Simulation summary

| Crystal | Symmetry | System | Theory | Remark | Work function [eV] |
|---|---|---|---|---|---|
| orthorhombic Al₄MoRu(100) slab | No. 65 | 9.1 Å film | r2SCAN+rVV10 | - | 4.46 |
| zinc thioindate | - | neutral vacant zinc site (Va_Zn) in a sheet, 28-atom cell | LDA | doubtful | 7.06 |
| tetragonal AlCoGaRu(110) slab | No. 99 | 4.2 Å film | PBE | - | 4.69 |
| NiFe | C2/m | (100) surface, 4.1 Å film | PBE | - | 4.74 |